We ran DFT-LDA on GeSi₄Sn (space group P3m1, trigonal) and found that its density of electronic states g(E) within roughly 0.4 eV on either side of the Fermi level is 0.098 states/eV per atom.
When BNi (space group Pnma, orthorhombic) is calculated with r2SCAN meta-GGA, the density of electronic states g(E) within roughly 0.2 eV on either side of the Fermi level is 0.365 states/eV per atom and the relative total energy (Cmcm phase taken as zero) is 7.70 meV atom⁻¹.
We ran HSE06 hybrid DFT on CdIn5 (space group P4/mmm) and found that its calculated VBM–CBM gap is 0.00 eV.
We ran DFT-LDA on OTe₂Zn₃ (space group Cmc2₁, orthorhombic) (remark: doubtful: it includes the strain energy of another functional's geometry) and found that its mixing energy relative to ZnO and ZnTe in the P63mc structure is 106.8 meV atom⁻¹.